Calculated properties

r2SCAN meta-GGA run on IrBiSb (P21/c), (100) surface, 18.3 Å film finished: specific surface energy = 0.90 J/m^2